Computed values

We ran r2SCAN meta-GGA on Ca1 Ir2 P2 in P3_221, trigonal (at T = 600 K) and found that its median free path (heat carriers) is 25 nm, its median speed (heat carriers) is 2.2 km/s and its median lifetime (heat carriers) is 9.7 ps. When ZnNi4O5 in Immm (at 300 K) is calculated with r²SCAN+U, the lattice thermal conductivity is 23 W/(m K), the isotopically pure lattice thermal conductivity is 24 W/(m K), the lattice thermal conductivity in 100 nm grains is 10 W/(m K), the lattice thermal diffusivity is 6.4 mm²/s, the isochoric heat capacity is 3.66 MJ/(m³ K) and the heat capacity weighted anharmonic linewidth percent of frequency is 2.1.